According to r2SCAN + T-matrix and Boltzmann transport, Au on In's site in ZnInGaO4 [R3m] (ordered model, neutral, 1e20 defects/cm³, averaged over directions) (remark: this method missed its lab check; the real, disordered material conducts heat much less well) has a lattice contribution to the thermal conductivity at 200 K of 32.9 W m⁻¹ K⁻¹, a lattice contribution to the thermal conductivity at 400 K of 14.9 W m⁻¹ K⁻¹ and a lattice contribution to the thermal conductivity at 600 K of 9.61 W m⁻¹ K⁻¹. At the r2SCAN + T-matrix and Boltzmann transport level, an interstitial Au atom in zinc-blende gallium(III) arsenide (+1 charge state, 1 × 10²⁰ defects per cm³, excluding phonon scattering by free carriers) (remark: this method missed its lab check on dopants that give free carriers; the defect's scattering is probably a little low) shows a lattice contribution to the thermal conductivity at 200 K of 22.1 W m⁻¹ K⁻¹, a lattice contribution to the thermal conductivity at 400 K of 14.0 W m⁻¹ K⁻¹ and a lattice contribution to the thermal conductivity at 600 K of 10.4 W m⁻¹ K⁻¹. According to PBEsol (partly with r2SCAN force constants) + T-matrix and Boltzmann transport, Fe on In's site in bixbyite In2O3 [Ia-3] (S6-symmetric In site, charge +1, 4 unpaired electrons, no free-carrier scattering, 1e20 defects/cm³) (remark: the same calculation in r2SCAN missed its lab check on dopants that give free carriers; the defect's scattering is probably a little low; leaves out scattering by the defect's spin or reorientation; the change in the bonds probably reaches beyond the atoms calculated) has a lattice contribution to the thermal conductivity at 200 K of 17.7 W m⁻¹ K⁻¹, a lattice contribution to the thermal conductivity at 400 K of 8.32 W m⁻¹ K⁻¹ and a lattice contribution to the thermal conductivity at 600 K of 5.70 W m⁻¹ K⁻¹. At the PBEsol (partly with r2SCAN force constants) + T-matrix and Boltzmann transport level, an As-on-Al substitution in w-aluminum nitride (defect charge -1, spin moment 1 μB, n_def = 1×10²⁰ cm⁻³, scattering by free carriers excluded, direction-averaged) (remark: the same calculation in r2SCAN missed its lab check on dopants that give free carriers; the defect's scattering is probably a little low; leaves out scattering by the defect's spin or reorientation; from a small supercell, whose images affect the defect strongly) shows a lattice contribution to the thermal conductivity at 200 K of 125 W m⁻¹ K⁻¹, a lattice contribution to the thermal conductivity at 400 K of 77.4 W m⁻¹ K⁻¹ and a lattice contribution to the thermal conductivity at 600 K of 58.5 W m⁻¹ K⁻¹. According to PBEsol (partly with r2SCAN force constants) + T-matrix and Boltzmann transport, Co on B's site in BN [F-43m] (neutral, 2 unpaired electrons, 1e20 defects/cm³) (remark: the same calculation in r2SCAN missed its lab check; leaves out scattering by the defect's spin or reorientation; rough, as its electronic state depends on the k-points; the force constants are rough; sensitive to a small gap between the defect's levels) has a lattice contribution to the thermal conductivity at 200 K of 471 W m⁻¹ K⁻¹, a lattice contribution to the thermal conductivity at 400 K of 282 W m⁻¹ K⁻¹ and a lattice contribution to the thermal conductivity at 600 K of 244 W m⁻¹ K⁻¹. At the r2SCAN + T-matrix and Boltzmann transport level, interstitial Ta in diamond cubic Si [Fd-3m] (charge +2, 3 unpaired electrons, no free-carrier scattering, 1e20 defects/cm³) (remark: this method missed its lab check on dopants that give free carriers; leaves out scattering by the defect's spin or reorientation) shows a lattice contribution to the thermal conductivity at 200 K of 63.0 W m⁻¹ K⁻¹, a lattice contribution to the thermal conductivity at 400 K of 40.0 W m⁻¹ K⁻¹ and a lattice contribution to the thermal conductivity at 600 K of 30.6 W m⁻¹ K⁻¹.